Calculated properties

* Sn<sub>5</sub>HfSe<sub>12</sub> (space group C2, No. 5): DFT (r2SCAN) hole mass (harmonic mean over directions) 1.508 m_e, shear modulus (Hill average) 6.34 GPa, Young's modulus (Hill average) 15.65 GPa, highest zone-centre vibration of the computed cell 270.5 cm⁻¹, Poisson's ratio (Hill average) 0.235, longitudinal speed of sound in a polycrystal 2.021 km/s
* C15 ZrCo2 (space group Fd-3m): DFT (LDA) density of states within about 0.2 eV of the Fermi level 1.173 states/eV per atom
* GaCu<sub>4</sub>Fe<sub>3</sub> (space group P4/mmm, No. 123): DFT-PBEsol elastic constant C13 144.9 GPa, elastic constant C33 226.9 GPa, elastic constant C44 99.39 GPa, largest spin moment on one atom 2.681 μB, Poisson's ratio (Hill average) 0.325, longitudinal speed of sound in a polycrystal 5.425 km/s
* CaSe3 (space group Aea2): hybrid DFT (HSE06) calculated smallest direct gap 0.968 eV